DFT results

crystal & space group & system & functional & remark & result \\
\hline
Ru on Ta's site in amorphous TaC & - & mean over sites & r2SCAN meta-GGA & not checked against measurements; a learned potential made the glass; some hops don't start from their lowest state; sites were chosen for an easy hop of the host's atom & binding energy to a neighbouring Ta vacancy (positive if they attract) -0.42 eV; barrier to hop into a neighbouring Ta vacancy 0.79 eV; activation energy of the vacancy hop relative to Ta's own (barrier difference less binding) -0.16 eV \\
Si(100) 2×1 with both atoms of every dimer bearing one H & - & etch step (*Si)SiF3 + F(g) → *Si• + SiF4(g) (F• breaking the last Si-Si back bond; once the site has reacted with 2 HF), 1.18 nm² slab cell & rev-vdW-DF2//r2SCAN+rVV10 & not checked against measurements; its electronic state is in doubt & reaction energy (from the separated reactants to the adsorbed products, before desorption) -4.57 eV; desorption energy of the gaseous product 0.25 eV \\
AlN(0001) surface terminated by NH$_2$ on three quarters of the top Al and by NH$_3$ on the remaining quarter & - & reaction N-H* + MoO2Cl2 → N-MoOCl2(OH)*, in-plane cell area 1.00 nm² & HSE06-D3(BJ)//r2SCAN+rVV10 & not checked against measurements; other bonds change too; the polar slab has an unscreened field & reaction energy (from the separated reactants to the adsorbed products, with the surface annealed) -1.31 eV \\
amorphous In-Ga-Zn-O (In:Ga:Zn = 4:1:1) & - & O atom (bonded to 2 In and 2 Ga; 2.98 Å from the defect) at interstitial H (charge +1; as a hydroxyl; nearest metals In at 2.4 Å, In at 2.6 Å, In at 2.7 Å, Zn at 2.7 Å and In at 3.1 Å) & LAK on r2SCAN geometries & such values missed their lab check; a learned potential made the glass & quadrupole coupling C_Q of ¹⁷O 2.16 MHz \\
HCOOH/monolayer WSe$_2$, freestanding & - & intact molecule, surface coverage 0.66 nm^-2 & r2SCAN+rVV10 & - & deformation energy of the surface 0.00 eV; deformation energy of the adsorbate 0.00 eV; interaction energy of the deformed adsorbate and surface -0.25 eV; nonlocal dispersion term of the adsorption energy -0.14 eV; zero-point energy change on adsorption 0.01 eV; highest harmonic wavenumber of the adsorbate 3576 cm-1 \\
a 4-layer stack of MoSe2 in AbA CaC AcA CaC stacking & - & sites lettered from the bottom, anions in capitals & HSE06 on r2SCAN+rVV10 geometries & not checked against measurements & valence band maximum relative to the vacuum above (at Γ) -5.446 eV; share of the valence band maximum on layer 1 from the bottom 14 %; share of the valence band maximum on layer 2 from the bottom 43 %; share of the valence band maximum on layer 3 from the bottom 36 %; share of the valence band maximum on layer 4 from the bottom 8 %; conduction band minimum relative to the vacuum above (at 0.56 of the way from Γ to K) -3.911 eV \\
bare Ru(0001) vs. a-HfO$_2$ (6.7 OH/nm²) & - & initial uptake of (cyclopentadienyl)tris(dimethylamido)hafnium after the inhibitor N,N-dimethylaniline (100 Pa; a layer with a one-molecule gap in each cell wherever it stays), precursor gas at 10 Pa & transition-state theory on optB88-vdW//r2SCAN+rVV10 (no better than guessing on published processes) & r2SCAN+rVV10 missed its lab check on sticking probabilities; first steps on ideal surfaces, not a film's selectivity; one patch of a glass that a learned potential made; this approach missed its lab check on selectivity; uptake on Ru(0001) may be too high & log10 of the uptake rate on Ru(0001) over that on HfO2 (150 °C) 0.0; log10 of the uptake rate on Ru(0001) over that on HfO2 (250 °C) 0.0; log10 of the uptake rate on Ru(0001) over that on HfO2 (350 °C) -0.9 \\
beta-Si3N4 & P63/m & C on Si's site next to P on Si's site, charge -3, C1 symmetry, local vibrational mode: the 4th highest of 5 found about its light atoms, in a phonon gap & r2SCAN meta-GGA & its lab check passed, but had no case like this; the defect has a further local mode, which wasn't calculated; further local modes may be missing; may lie within the host's longitudinal optical band & harmonic wavenumber 771 cm-1; harmonic wavenumber (¹³C in place of ¹²C at the defect's C) 768 cm-1; harmonic wavenumber (¹⁵N in place of ¹⁴N at an N 1.54 Å from the defect's C) 765 cm-1 \\